DFT results

According to BEEF-vdW, the (110) surface of CaMgLa2 (P4mm) (10.4 Å film) has a work function of 3.03 eV.
At the DFT (r2SCAN) level, a neutral Sr monovacancy in double perovskite Sr₂CoNbO₆ (Fm3̄m) (supercell of 40 atoms) (remark: doubtful: the cells may be in different spin or electronic states, so their differences needn't come from the stated change) shows a mean outward shift of the defect site's first shell of neighbours of 0.076 Å and a largest shift of a host atom of 0.129 Å.
At the DFT-LDA level, a (112̄0)-oriented surface of trigonal MgPb₂S₂Se (P3̄m1) (d_slab = 8.1 Å) shows an ionization energy of 5.13 eV.
According to hybrid DFT (HSE06), tetragonal Al₂SnSe (I4̄2d) has a bulk modulus of 52 GPa.